First-principles data

[vdW-DF2] Ba4Mg5Y, (110) film, about 12 Å thick (on the ordered crystal's own axes), with La for the outermost Ba: work function = 3.56 eV
[HSE06 hybrid DFT] FeNiSnO4 (space group No. 74), Bi-for-Fe substitution, 1 in 4: net spin moment of the cell = 4.754 μB, largest spin moment on one atom = 3.662 μB
[r²SCAN+D3(BJ)] In3Ga5TeSe7 (space group No. 156), Hg-for-Ga substitution (site 3 of 5), 1 in 15: lattice constant a = 3.872 Å, lattice constant c = 33.34 Å, mean distance from the doped site to its 4 nearest neighbours = 2.699 Å, change in volume per atom = -0.103 %
[r²SCAN+SOC] Zr2Pt3PdSi4 (space group P-4m2), neutral Pd vacancy, 40-atom cell, from the pure elements (remark: doubtful: it includes the strain energy of another functional's geometry): formation energy = 1.21 eV
[DFT (PBEsol)] La2GaN3 (space group No. 15), (001) surface, 17.8 Å film: ionization potential = 4.03 eV
[HSE06 hybrid DFT] Au5Ag2Cu (space group I4/mmm), (100) surface, 8.0 Å film: density of states within about 0.2 eV of the Fermi level = 0.248 states/eV per atom
[mBEEF] IrRh4, (110) surface slab, about 8 Å thick ({210} on the underlying cubic axes), with Pt for the outermost Rh: density of states within about 0.2 eV of the Fermi level = 1.270 states/eV per atom
[WC] La4Pt3Ni (space group No. 25), Pd-for-Ni substitution, 1 in 4 (remark: doubtful: it includes the strain energy of another functional's geometry): substitution energy = -1.36 eV